{"compound": "silver niobate (AgNbO3)", "space_group": "R-3, No. 148", "method": "HSE06", "calculated band gap [eV]": 3.90, "experiment": "AgNbO3 (phase not stated): band gap = 2.7 eV"}
{"compound": "Ba2NpO4", "space_group": "I4/mmm, No. 139", "method": "HSE06", "calculated band gap [eV]": 2.71}
{"compound": "Rh2Si", "space_group": "Pnma, No. 62", "method": "HSE06", "calculated band gap [eV]": 0.00}
{"compound": "CaPd3Ti4O12", "space_group": "Im-3", "method": "GW (G0W0@r²SCAN)", "calculated band gap [eV]": 1.83}
{"compound": "Rb6PbCl8", "space_group": "R-3, No. 148", "method": "HSE06", "calculated band gap [eV]": 5.47}
{"compound": "LaNiGa2Al4", "space_group": "P4/mmm, No. 123", "method": "r²SCAN", "calculated band gap [eV]": 0.00}
{"compound": "Ca6N3I2Br", "space_group": "P-3m1, No. 164", "method": "HSE06", "calculated band gap [eV]": 3.38}
{"compound": "BaSi2P2", "space_group": "P4_2mc, No. 105", "method": "HSE06", "calculated band gap [eV]": 1.34}
{"compound": "Zr4GaSnC2", "space_group": "P-6m2, No. 187", "method": "r²SCAN", "calculated band gap [eV]": 0.00}
{"compound": "BaLuAgSe3", "space_group": "Cmcm, No. 63", "method": "HSE06", "calculated band gap [eV]": 2.05}
{"compound": "BiPt2O4", "space_group": "I41/a", "method": "HSE06", "calculated band gap [eV]": 0.00}
{"compound": "ordered K0.5Na0.5PbCl3", "space_group": "R3, No. 146", "method": "HSE06", "calculated band gap [eV]": 4.26}
{"compound": "CuNiSe3", "space_group": "C2/m, No. 12", "method": "HSE06", "calculated band gap [eV]": 0.00}
{"compound": "Pu3Br3Cl4", "space_group": "I-43d, No. 220", "method": "HSE06", "calculated band gap [eV]": 0.00}
{"compound": "Li2PbZrF8", "space_group": "I-4, No. 82", "method": "HSE06", "calculated band gap [eV]": 6.71}
{"compound": "CaNb2F12", "space_group": "C2, No. 5", "method": "HSE06", "calculated band gap [eV]": 7.66}